Crystal	Case	Theory	Remark	Result
SiH₂Cl* dissociation to SiHCl* and H* on NiSi(010) with mixed Ni/Si termination (indexed with b < a < c)	-	RPBE//rev-vdW-DF2	not checked against measurements	reaction energy E_rxn, non-interacting separate adsorbates -0.68 eV
surface reaction CCHCO_ads → CHC_ads + CO_ads over Co(0001)	-	RPBE//rev-vdW-DF2	not checked against measurements	reaction energy E_rxn, non-interacting separate adsorbates -0.87 eV
bare TiN(100)	reaction [C5H7O2]* + Mo(C6H6)2 → [C5H7O2]Mo(C6H6)* + C6H6 at a full inhibitor layer of acetylacetone (enol) (bound by Hacac → C5H7O2* + ½ H2; 3.4 per nm²), 1.78 nm² cell	r²SCAN+rVV10	not checked against measurements; a structure isn't fully relaxed	E(adsorbed products) − E(separated reactants) 0.90 eV; ΔE, separated reactants → separated products 1.26 eV
AlCl₃ + ScBr₃ → AlBrCl₃ + ScBr₂ reaction with all species adsorbed on Al/Sc-terminated Al₃Sc(111)	-	optB88-vdW//rev-vdW-DF2	this method puts whole depositions too far uphill	reaction energy E_rxn, non-interacting separate adsorbates 1.31 eV